{"compound": "rutile stannic oxide", "system": "gold atom occupying a tin lattice site, charge -1, spin 1, about D2h symmetry, nucleus: Sn with 6 O at 2.02 to 2.08 Å, 3.73 Å from the atom with the most spin, mean of 4 alike", "method": "PBEsol on HSE06 geometries", "remark": "the ground state is unsure; the isotropic part lacks core polarization", "¹¹⁹Sn isotropic hyperfine parameter [MHz]": -164, "anisotropic ¹¹⁹Sn hyperfine coupling constant b (A∥ = a + 2b) [MHz]": -3.77}